{"compound": "GdTe3", "space_group": "Cmcm", "method": "rVV10+SOC", "computed band gap [eV]": 0.0}
{"compound": "Ni3Al", "space_group": "Pmmn", "system": "(100) surface, 6.1 Å film", "method": "HSE06 hybrid DFT", "computed band gap [eV]": 0.0, "measured": "bulk Ni3Al (Cu3Au type, Pm-3m): band gap = 0 eV (a metal, no gap)"}
{"compound": "ordered In₀.₆Al₀.₄Sb", "space_group": "Imm2", "method": "HSE06 hybrid DFT", "computed band gap [eV]": 1.0}
{"compound": "CaZnS₂", "space_group": "Pmmn", "method": "HSE06@PBE", "computed band gap [eV]": 3.3}
{"compound": "thortveitite-type Ca₂As₂O₇(110) slab", "system": "16.6 Å film", "method": "r2SCAN meta-GGA", "remark": "doubtful: the cells may differ in a second way, such as a distortion that only some of them made, so their differences needn't come from the stated change", "computed band gap [eV]": 4.5}
{"compound": "Sr₅AgO₆", "space_group": "C2/m", "method": "HSEsol", "computed band gap [eV]": 0.0}
{"compound": "Cs₂PtNiH₆", "space_group": "P-3m1", "method": "HSEsol+SOC", "computed band gap [eV]": 0.4}
{"compound": "TaNi3", "space_group": "R-3m", "system": "(0001) surface, 6.4 Å film", "method": "HISS", "computed band gap [eV]": 0.0}
{"compound": "Hf2TaMoSi2", "space_group": "Pmn21", "system": "(100) surface, 7.0 Å film", "method": "EV93", "computed band gap [eV]": 0.0}
{"compound": "Zr₂TiNbN₄(11-20) slab", "space_group": "P-6m2", "system": "7.6 Å film", "method": "r2SCAN meta-GGA", "computed band gap [eV]": 0.0}
{"compound": "W₂Mo₂Co(010) slab", "space_group": "Cm", "system": "4.7 Å film", "method": "r2SCAN meta-GGA", "computed band gap [eV]": 0.0}
{"compound": "MgZn₂Te₃", "space_group": "Cmc2₁", "method": "N12", "computed band gap [eV]": 1.4}
{"compound": "CaLa₂ZrO₆(10-10) slab", "space_group": "R-3", "system": "3.4 Å film", "method": "HSE06 hybrid DFT", "computed band gap [eV]": 4.0}
{"compound": "Ni2AuSn4", "space_group": "R-3m", "system": "(11-20) surface, 10.5 Å film", "method": "HSEsol", "computed band gap [eV]": 0.0}
{"compound": "SrHfIr₂Al(100) slab", "space_group": "I-4m2", "system": "12.7 Å film", "method": "HLE17", "computed band gap [eV]": 0.0}
{"compound": "MgAgCl₃(11-20) slab", "space_group": "R-3", "system": "6.5 Å film", "method": "HISS", "computed band gap [eV]": 5.3}